Calculated properties

At the MACE-MPA-0 (machine-learned potential) level, Ba2ZrSnO6 [P4/mmm] shows a modulus of rigidity (Hill average) of 82.98 GPa, a Hill-averaged Young's modulus of 207.5 GPa, a c$_{11}$ of 250.3 GPa, a c$_{12}$ of 91.17 GPa, a c$_{13}$ of 77.96 GPa and a c$_{33}$ of 251.9 GPa.
According to DFT (PBEsol), GeNi$_{3}$PtSi$_{3}$ [Pm, #6] (+2.4% biaxial strain in the (010) plane, other dimensions held) has a near-Fermi-level density of states (DOS, window half-width ≈ 0.2 eV) of 0.349 states/eV per atom and a mean in-plane normal stress in the tension-positive convention of 8.023 GPa.
According to DFT (PBE), As$_{4}$Pd$_{3}$PtSr$_{2}$ [Cm, #8] (-1.2% biaxial strain in the (001) plane) has a largest Pt–ligand distance in the first coordination shell of 2.684 angstrom and a strain component in the direction normal to (001) of 1.085 %.
According to DFT (PBEsol), CdTe$_{2}$Zn [R3m, #160] has a volume of 30.8 Å³/atom.
At the r2SCAN meta-GGA level, BInSb$_{2}$ [R3m, #160] shows an a-axis lattice constant of 4.144 angstrom, a unit-cell parameter c of 21.20 angstrom, a mass density of 5.832 g/cm³ and a mean distance to the closest neighbouring atom of 2.441 angstrom.
At the DFT (PBEsol) level, Mo$_{2}$N$_{3}$W [C2/m, #12] (C2/m order with 50% unlike pairs) (remark: doubtful: it includes the strain energy of another functional's geometry) shows a formation energy of -0.54 eV per atom.
According to RPBE, Al$_{2}$InO$_{6}$Sc [R3, #146] (-1% biaxial strain in the (11-20) plane) has a volume of 10.3 Å³/atom.
At the PBE+D3(BJ) level, BiSbSTe2 [R3m] (+2% biaxial strain in the (0001) plane) shows a strain component in the direction normal to (0001) of -2.303 %.
According to rigid-ion Morse (force field), BaO$_{6}$SrTi$_{2}$ [Cm, #8] (remark: doubtful) has a volume of 12.4 Å³/atom.
At the GLLB-SC level, SnZnSSe [R3m] shows a CBM effective mass of 0.52 mₑ.
According to DFT (PBEsol), Mo$_{2}$Ta$_{2}$W [Fmmm, #69] (-1.5% biaxial strain in the (001) plane) has a near-Fermi-level density of states (DOS, window half-width ≈ 0.2 eV) of 0.534 states/eV per atom, a strain-induced change in total energy of 9.842 meV per atom and a mean in-plane normal stress in the tension-positive convention of -6.448 GPa.
At the r2SCAN meta-GGA level, AlN$_{6}$Sc$_{5}$ [C2/m, #12] shows a computed electronic band gap of 0.58 eV.
At the rev-vdW-DF2 level, BiClGa$_{2}$ [P$\bar{6}$m2, #187] shows a near-Fermi-level density of states (DOS, window half-width ≈ 0.2 eV) of 0.276 states/eV per atom.
According to DFT (PBEsol), CoFeMnPt [Pmmm, #47] (-0.5% biaxial strain in the (100) plane) has a volume of 11.9 Å³/atom.
According to DFT (PBEsol), Ba$_{3}$PbS$_{4}$ [Pm$\bar{3}$m, #221] (remark: without LO-TO splitting) has a highest-frequency Γ mode without LO–TO splitting of 195 cm^-1.
At the MACE-MPA-0 (machine-learned potential) level, C$_{2}$HgPbTi$_{4}$ [P$\bar{6}$m2, #187] (+1% biaxial strain in the (11-20) plane) shows a volume of 15.6 Å³/atom.